DFT results

Calculations on the Feᵢ defect in delafossite YCuO₂ [R3̄m, #166] with DFT-r2SCAN (remark: with one Cu atom pushed out of its site) yield a volume that one added Fe atom takes up of 2.3 Å³.
Calculations on the Feᵢ defect in ZrNi₂Si₂ [I4/mmm, #139] with DFT-r2SCAN (remark: with one Ni atom pushed out of its site) yield a volume that one added Fe atom takes up of 15.9 Å³.